Calculated properties

| Crystal | Space group | Functional | Computed band gap [eV] |
|---|---|---|---|
| C1 In1 Lu3 | Cmcm, no. 63 | r2SCAN | 0.00 |
| Ag4CdFe2SnO8 | P2/c | HSE06 | 1.81 |
| Bi1 Cr1 Ge1 O5 | Pbam, no. 55 | r2SCAN | 1.57 |
| Zn2AlO2(AsO4) | Pmn21 | r2SCAN+rVV10 | 2.57 |